Computed values

GGA-PBEsol predicts that grain boundary diffusion of Ni in bcc W along the Σ3(111)[1-10] symmetric tilt boundary (remark: the same calculation in r2SCAN missed its lab check) has a segregation energy, E_seg, with respect to the most stable bulk site in W (negative for attraction) of -1.86 eV.